Computed values

DFT-r2SCAN gives ZnIr3Sc4 [I4/mmm] a formation energy from the elements of -0.95 eV/atom.
DFT-r2SCAN gives ScZr30Sn18Si5 [R-3m] a formation energy from the elements of -0.72 eV/atom.
DFT-r2SCAN predicts that SbB3O6 [C2] has a formation energy from the elements of -2.28 eV/atom.
r2SCAN+rVV10 gives Hf2Hg [I4/mmm] a formation energy from the elements of -0.19 eV/atom.
r2SCANh gives W15Sc16N48Te [R3] a formation energy from the elements of -1.03 eV/atom.
r2SCAN+rVV10 gives PtLi2Sb [F-43m] a formation energy from the elements of -0.71 eV/atom.
DFT-r2SCAN predicts that PdAsTe [P2_13] has a formation energy from the elements of -0.31 eV/atom.
r2SCAN+rVV10 gives Sn2Bi2Te5 [P-3m1] a formation energy from the elements of -0.28 eV/atom.
DFT-r2SCAN gives Al35As36P [P-3m1] a formation energy from the elements of -0.28 eV/atom.
r2SCAN+rVV10 predicts that columbite Nb2CdO6 has a formation energy from the elements of -2.65 eV/atom.
DFT-r2SCAN predicts that Mo2ScO6 [P4_2/mnm] (no spin) has a formation energy from the elements of -2.51 eV/atom.
DFT-r2SCAN predicts that LuPt2B [P6222] has a formation energy from the elements of -1.08 eV/atom.
DFT-r2SCAN predicts that Ag8H [Fm-3m] (no spin) has a formation energy from the elements of 0.09 eV/atom.
DFT-r2SCAN predicts that TbZn3P3 [P63/mmc] has a formation energy from the elements of -0.75 eV/atom.
DFT-r2SCAN predicts that YVO3 [Pnma] has a formation energy from the elements of -3.30 eV/atom.
DFT-r2SCAN predicts that Al4Fe3Mn2 [C2/m] has a formation energy from the elements of -0.20 eV/atom.
DFT-r2SCAN predicts that Sn2MgO5 [Cmcm] has a formation energy from the elements of -2.09 eV/atom.
r2SCAN+U gives VCu3O6 [Cmc2_1] a formation energy from the elements of -1.27 eV/atom.
DFT-HSE06 predicts that GaInZn2O5 [P6_3/mmc] has a formation energy from the elements of -1.69 eV/atom.
DFT-r2SCAN gives Pd3Te [I-4] a formation energy from the elements of -0.24 eV/atom.
DFT-r2SCAN predicts that HfCaAs2 [R-3m] has a formation energy from the elements of -1.36 eV/atom.
DFT-r2SCAN predicts that Zn3MgSe4 [I-42m] has a formation energy from the elements of -1.00 eV/atom.
r2SCAN+rVV10 gives LaPb2Bi2 [Cmcm] a formation energy from the elements of -0.51 eV/atom.
optB86b-vdW predicts that BeGeAs2 [I-42d] has a formation energy from the elements of -0.19 eV/atom.
DFT-HSE06 gives SrPrInO4 [P212121] a formation energy from the elements of -2.58 eV/atom.
r2SCAN+rVV10 gives AuUSb2 [P4/nmm] a formation energy from the elements of -0.47 eV/atom.
DFT-r2SCAN predicts that ZnCuIr [C2/m] has a formation energy from the elements of -0.09 eV/atom.
DFT-r2SCAN predicts that CdNd [Pm-3m] has a formation energy from the elements of -0.38 eV/atom.
r2SCAN+rVV10 predicts that Cr2ThSi2C [P4/mmm] has a formation energy from the elements of -0.47 eV/atom.
r2SCAN+rVV10 predicts that InMgF5 [C2/c] has a formation energy from the elements of -3.26 eV/atom.
r2SCAN+U gives WV8In7O28 [C2] a formation energy from the elements of -2.18 eV/atom.
DFT-r2SCAN predicts that NiEuN [Pnma] has a formation energy from the elements of -0.81 eV/atom.